Computed values

r2SCAN gives SiGe4 (R-3m) a harmonic mean of the directional hole effective masses of 0.081 mₑ. PBEsol gives NaBiS₂ (Cm, monoclinic) (remark: doubtful) a harmonic mean of the directional hole effective masses of 0.898 mₑ. non-SCC DFTB+LJ (tight binding) gives C18H12N4 (P-1) (+1.5% biaxial strain in the (001) plane) (remark: doubtful) a harmonic mean of the directional hole effective masses of 5.701 mₑ. rVV10 predicts that C₆H₁₆Al₂Cl₄N₂ (P1̄, triclinic) has a harmonic mean of the directional hole effective masses of 2.676 mₑ. PBEsol predicts that Sr₂PbSb₂ (Cmc2₁, orthorhombic) (remark: doubtful: the gap is so narrow that the bands may be inverted) has a harmonic mean of the directional hole effective masses of 0.283 mₑ. PBEsol+D3(BJ) gives C₁₇H₁₃F₃O₅S (P1̄, triclinic) a harmonic mean of the directional hole effective masses of 2.177 mₑ. r2SCAN predicts that Ba₂Al₃GaSe₈ (Pm, monoclinic) has a harmonic mean of the directional hole effective masses of 0.857 mₑ. HSE06+D3(BJ) predicts that As4Se2S3 (C2/c) (remark: doubtful) has a harmonic mean of the directional hole effective masses of 0.661 mₑ. r2SCAN predicts that Li₂CdGeSe₃Te (Cm, monoclinic) (remark: doubtful) has a harmonic mean of the directional hole effective masses of 0.871 mₑ. PBEsol+D3 predicts that RbK₄CuBi₂ (R3̄m, rhombohedral) has a harmonic mean of the directional hole effective masses of 0.669 mₑ, a single-crystal elastic constant C11 of 32.76 GPa, a single-crystal elastic constant C12 of 12.55 GPa, a single-crystal elastic constant C13 of 5.10 GPa and a single-crystal elastic constant C33 of 40.84 GPa. PBEsol predicts that CaNa₂Se₂ (P3̄m1, trigonal) has a harmonic mean of the directional hole effective masses of 1.090 mₑ. r2SCAN+D3(BJ) predicts that La₄SiGeBr₄ (P2/m, monoclinic) (sheared by +2.4% between the [100] and [010] axes) (remark: doubtful) has a harmonic mean of the directional hole effective masses of 0.910 mₑ. PBEsol predicts that ScSiGeTaO8 (I-4m2) (+1.6% biaxial strain in the (001) plane) has a harmonic mean of the directional hole effective masses of 2.520 mₑ, a ΔE vs. the undeformed cell of 5.875 meV atom⁻¹ and a mean in-plane stress σ_∥ (positive = tensile) of 5.607 GPa. LDA gives NaO (Cmce, orthorhombic) a harmonic mean of the directional hole effective masses of 2.646 mₑ, a G_VRH of 30.42 GPa, a Hill-averaged Young's modulus of 78.00 GPa, a Poisson's ratio (Hill) of 0.282 and a longitudinal sound velocity v_l (polycrystalline) of 6.136 km/s. PBEsol gives Tl₂NbO₃F (I4mm, tetragonal) (-1% uniaxial deformation along [100]) (remark: doubtful) a harmonic mean of the directional hole effective masses of 0.854 mₑ. HLE17 gives Ga₄P₃Bi (I4̄2m, tetragonal) a harmonic mean of the directional hole effective masses of 0.131 mₑ and a median of the energy distribution of optical transitions of 3.829 eV. PBEsol gives CuBSSe (Cc, monoclinic) a harmonic mean of the directional hole effective masses of 0.350 mₑ, a G_VRH of 58.96 GPa, a Hill-averaged Young's modulus of 150.8 GPa, a median of the energy distribution of optical transitions of 4.814 eV and a Poisson's ratio (Hill) of 0.279. PBEsol predicts that CuAu-ordered InGaP₂ has a harmonic mean of the directional hole effective masses of 0.161 mₑ. LMBJ gives 4H-GeC (P63mc) (-4.5% uniaxial strain along [0001]) a harmonic mean of the directional hole effective masses of 0.431 mₑ. r2SCAN+rVV10 gives TlInBiH (P3m1) a harmonic mean of the directional hole effective masses of 0.238 mₑ, a G_VRH of 18.15 GPa, a Hill-averaged Young's modulus of 45.09 GPa, a single-crystal elastic constant C11 of 71.84 GPa and a single-crystal elastic constant C12 of 25.66 GPa. HSE06 gives KCaSbBr₂Cl₄ (C2, monoclinic) (remark: doubtful) a harmonic mean of the directional hole effective masses of 3.107 mₑ. TASK gives Cd2GeTe4 (I-42m) (remark: doubtful) a harmonic mean of the directional hole effective masses of 0.403 mₑ. r2SCAN+rVV10 gives GeSc₄STe₆ (P3̄m1, trigonal) (remark: doubtful: the gap is so narrow that the bands may be inverted) a harmonic mean of the directional hole effective masses of 0.377 mₑ. rev-vdW-DF2 gives AlAsSiS (P3m1, trigonal) (-0.5% isotropic strain within the (0001) plane) a harmonic mean of the directional hole effective masses of 0.432 mₑ, a median of the energy distribution of optical transitions of 4.512 eV, a ΔE vs. the undeformed cell of 0.523 meV atom⁻¹ and a mean in-plane stress σ_∥ (positive = tensile) of -0.713 GPa. PBEsol predicts that YGaSe₃ (Pnma, orthorhombic) has a harmonic mean of the directional hole effective masses of 0.321 mₑ. WC gives InGa₂Al₃P₆ (P3m1, trigonal) a harmonic mean of the directional hole effective masses of 0.359 mₑ, a G_VRH of 43.10 GPa, a Hill-averaged Young's modulus of 110.2 GPa, a single-crystal elastic constant C11 of 145.7 GPa and a single-crystal elastic constant C12 of 57.53 GPa. r2SCAN gives InGaS3 (P61) (-4.5% uniaxial strain along [0001], other dimensions held) a harmonic mean of the directional hole effective masses of 1.555 mₑ, a ΔE vs. the undeformed cell of 11.30 meV atom⁻¹ and a tension-positive uniaxial stress of -3.373 GPa. PBEsol gives CaTlInPbCl₆ (R3, rhombohedral) (lattice fixed to that of CaTlInPbBr₆) a harmonic mean of the directional hole effective masses of 4.732 mₑ. mTASK gives Ag₃P₁₁ (Cm, monoclinic) (-4.5% isotropic strain within the (001) plane) a harmonic mean of the directional hole effective masses of 0.329 mₑ. r2SCAN predicts that ilmenite NiTiO3 (R-3) (at 4 GPa) has a harmonic mean of the directional hole effective masses of 1.550 mₑ and a maximum local spin moment of 1.635 Bohr magnetons. When NiTiO3 (R-3) at ambient pressure is measured, the ordered moment is 2.3 μB (for Ni, neutron diffraction). WC gives PbMnZnF₆ (P312, trigonal) (remark: doubtful) a harmonic mean of the directional hole effective masses of 5.215 mₑ. r2SCAN gives Sr₂AsI (R3̄m, rhombohedral) a harmonic mean of the directional hole effective masses of 0.727 mₑ, a G_VRH of 18.47 GPa, a Hill-averaged Young's modulus of 45.72 GPa, a single-crystal elastic constant C11 of 60.16 GPa and a single-crystal elastic constant C12 of 16.53 GPa.